Simulation summary

r2SCAN+rVV10 predicts that perovskite CaTiO3:Hf (6 Hf_Ti per 8 f.u.) (one special quasirandom structure, stress-free, space group P1, pseudo-cubic axes ordered a ≤ b ≤ c) (remark: this method missed its lab check; the cell is polar, so this may be a frozen ferroelectric's response) has a soft-mode share of the ionic permittivity along c of 0.08.
r2SCAN+rVV10 gives Sc-doped anatase TiO2 (3 Sc substituting for Ti and 1 interstitial Sc per 12 formula units) (lowest-energy configuration found, zero stress, space group P1, axes of the ideal anatase cell with a ≤ b) (remark: this method missed its lab check; the cell is polar, so this may be a frozen ferroelectric's response) a soft-mode share of the ionic permittivity along c of 0.11.